Simulation summary

When P replacing N in beta-silicon nitride (space group P63/m) (at the 6h position with 3 Si nearest neighbours, average bond length 1.74 Å) is calculated with DD-RSH-CAM (remark: this charge state isn't settled), the minimum P–Si interatomic distance in charge state -4 is 2.14 Å and the P displacement from the ideal lattice site, charge state -4 is 1.97 Å.
We ran HSE06 on an interstitial P atom in GeSi3 (space group P-4m2) (ordered alloy) and found that its minimum P–Si interatomic distance in charge state +1 is 2.23 Å, its minimum P–Si interatomic distance in charge state 0 is 2.17 Å and its minimum P–Si interatomic distance in charge state -1 is 2.15 Å.